At the r2SCAN level, Pd segregated at the Σ5 (310)[001] symmetric tilt grain boundary in fcc Ir (replacing Ir at the most open boundary site, coverage of one solute atom per 0.94 nm²) (remark: this method missed its lab check) shows a segregation energy ΔE_seg from a bulk Ir substitutional site (negative if bound) of -0.62 eV.